With HSE12s, we obtain for MoW3 [#223] (remark: doubtful) a density of states within about 0.2 eV of the Fermi level of 0.236 states/eV per atom.
With PET-MAD-S 1.6 (machine-learned potential), we obtain for As2In4PSb [#25] a shear modulus (Hill average) of 24.67 GPa, a Young's modulus (Hill average) of 64.21 GPa, a Poisson's ratio (Hill average) of 0.301, a Vickers hardness (empirical estimate) of 3.726 GPa, a longitudinal speed of sound in a polycrystal of 4.000 km/s and a transverse speed of sound in a polycrystal of 2.134 km/s.
Calculations on AgHgInS3 [Cm] with PET-OMat-S (machine-learned potential) yield a shear modulus (Hill average) of 15.76 GPa, a Young's modulus (Hill average) of 42.83 GPa, a Poisson's ratio (Hill average) of 0.359, a longitudinal speed of sound in a polycrystal of 3.586 km/s, a transverse speed of sound in a polycrystal of 1.683 km/s and an elastic Debye temperature of 190.8 K.
With PBEsol, we obtain for CaNiF6 [R-3] a static dielectric constant of 6.1.
With HSE06, we obtain for BN [#42] a calculated band gap of 4.68 eV. In the lab, BN (hexagonal (α-BN), P63/mmc) shows a band gap of 6.0 eV (approximate).
With SOGGA, we obtain for AgAlBaMg2 [#107] a density of states within about 0.2 eV of the Fermi level of 0.762 states/eV per atom.
With MACE-MPA-0 (machine-learned potential), we obtain for Sr6AlFeO2 [Fm-3m] (remark: without LO-TO splitting) a highest zone-center phonon frequency of 254 cm-1.
Calculations on AlBInP3 [#31] with SCAN (remark: doubtful: it includes the strain energy of another functional's geometry) yield a formation energy of -0.30 eV/atom.
Calculations on CGe5 [#187] with r2SCAN yield a density of states within about 0.4 eV of the Fermi level of 0.115 states/eV per atom.
Calculations on Au2BiIn2Sb [#160] with r2SCAN yield a formation energy of -0.10 eV/atom.
With LDA, we obtain for InGa2AlAs4 [P-42m] (remark: without LO-TO splitting) a highest zone-center phonon frequency of 356 cm-1.
Calculations on WPt4Al3 [P4/mmm] with EAM (force field) (remark: doubtful: it relaxed to a cell whose proportions differ from the given one's by over 8%; without LO-TO splitting) yield a highest zone-center phonon frequency of 296 cm-1.